Calculated properties

When the CH<sub>2</sub>CH<sub>2</sub>CH<sub>2</sub>C/Ru(0001) adsorption system is calculated with rev-vdW-DF2, the shortest bond from adsorbate C to surface Ru is 2.02 Å, the shortest bond from adsorbate H to surface Ru is 2.00 Å, the longest C-C bond length within the adsorbate is 1.54 Å and the C-H bond length within the adsorbate is 1.15 Å.